DFT results

[HSE06-D3(BJ)//r²SCAN+rVV10] OH-terminated α-quartz SiO2(0001) (9.7 geminal silanols/nm²), etch step (*O)2SiF(OH) + HF(g) + HF(g) → (*O)SiF2(OH) + *OH + HF(g) (HF breaking the Si-O back bond, with a second HF as the proton's relay), in-plane supercell area: 1.44 nm2 (remark: r2SCAN+rVV10 missed its lab check on barriers; a higher saddle may lie on the way; the saddle may be that of another motion): Ea from the adsorbed state = 1.75 eV, energy of the TS referenced to the separated reactants = 0.66 eV, backward barrier from the adsorbed product state = 1.15 eV, max_(i<j) (Ej − Ei) along the reaction path, including desorption = 1.87 eV
[optB88-vdW//r²SCAN+rVV10] amorphous Ta2O5 with 4.7 OH/nm², reaction O-H* + HfCpCl3 → O-HfCl3* + CpH (HfCpCl3 = trichloro(cyclopentadienyl)hafnium), 1.27 nm² periodic slab model (remark: r2SCAN+rVV10 missed its lab check on barriers; includes a surface proton's move; one patch of a glass that a learned potential made; other bonds change too; the slab has a lower form): activation barrier relative to the adsorbed state = 1.21 eV
[ωB97M-V//r²SCAN+rVV10 with a CCSD(T) cluster correction] hydrogen-terminated Si(001)-2×1 surface with SB steps in the non-rebonded configuration, reaction Si2H6(g) + H* → Si2H5* + H2(g) (exchange with a surface group; the molecule's Si atom gives one of its own H atoms to the leaving group, and takes the surface's) at a surface Si atom at a step's edge, 4.73 nm² simulation cell (remark: not checked against measurements): Ea from the adsorbed state = 2.29 eV, apparent barrier referenced to separated reactants = 1.90 eV, backward barrier from the adsorbed products = 2.10 eV, ΔE‡_overall, largest rise from any state to a subsequent one, desorption step included = 2.29 eV
[RPBE//r²SCAN+rVV10] Si0.5Ge0.5(100)(2×1) with one F per dimer atom, etch step (*Si)GeF3 + *Si-F → *Si + *Si + GeF4(g) (GeF4 leaving, with a neighbour's F; once the site has reacted with 2 F2), initial first coordination shell of one Ge: F at 1.70, 1.74, 1.75 Å and Si at 2.38 Å, in-plane cell area 1.22 nm² (remark: r2SCAN+rVV10 missed its lab check on barriers; a higher saddle may lie on the way; a lower path may exist; one random arrangement of the alloy; other bonds change too; the saddle covers only a later part of the step): Ea = 1.99 eV, max_(i<j) (Ej − Ei) along the reaction path, including desorption = 1.99 eV